Computed values

Calculations on VPd$_{7}$ in Fm-3m, No. 225 with r²SCAN yield a near-Fermi-level density of states (DOS, window half-width ≈ 0.2 eV) of 1.254 states/eV per atom, a DOS spin polarization near E$_{F}$ of 45.13 % and a largest atomic spin magnetic moment of 2.162 μ_B.
With r²SCAN, we obtain for BaInAl$_{2}$Ge in Imm2, No. 44 an electron-phonon interaction constant lambda of 0.457 and an electronic mean free path at T = 300 K of 7.580 nm.
Calculations on Y$_{2}$O$_{3}$ (yttria) in C2/m, No. 12 (at the lattice parameters of Nd$_{2}$O$_{3}$) with r²SCAN yield a Γ-point frequency of the computational cell's topmost phonon branch of 536.8 cm⁻¹.
Calculations on Sn$_{2}$GeSi$_{5}$ in P3m1, No. 156 with r²SCAN yield a near-Fermi-level density of states (DOS, window half-width ≈ 0.2 eV) of 0.059 states/eV per atom.
With RPA@r²SCAN, we obtain for TaAuZn$_{2}$ in Fm-3m, No. 225 an E$_{f}$ of 0.15 eV/atom.
Calculations on Ba$_{2}$CaCl$_{6}$ in P-62m, No. 189 (at the lattice parameters of Ba$_{2}$SrCl$_{6}$) with HSE06 yield a calculated smallest direct gap of 5.651 eV.
Calculations on Al$_{6}$AsSb$_{5}$ in Pmm2, No. 25 with PET-MAD-S 1.6 (machine-learned potential) yield an E$_{f}$ of -0.31 eV/atom.
With HSE06, we obtain for Ta$_{3}$Ir$_{4}$Cu in Pmmm, No. 47 a calculated bandgap of 0.00 eV.
Calculations on KLiTa$_{2}$O$_{6}$ in Fm-3m, No. 225 with r²SCAN+D3(BJ) yield an average high-frequency dielectric constant of 4.788, an isotropically averaged refractive index n(λ → ∞) of 2.188 and a birefringence (n$_{e}$ − n$_{o}$) of 0.000.
Calculations on B$_{4}$Sb$_{3}$As in P-43m, No. 215 with DD-r²SCANH yield a calculated bandgap of 1.31 eV.
Calculations on CaSnO$_{3}$ (calcium stannate) in Imma, No. 74 with PBEsol yield an average high-frequency dielectric constant of 4.365 and an isotropically averaged refractive index n(λ → ∞) of 2.089.
Calculations on NaN$_{3}$ (sodium azide) in P4/mmm, No. 123 with HSE06@PBE yield a calculated bandgap of 3.77 eV.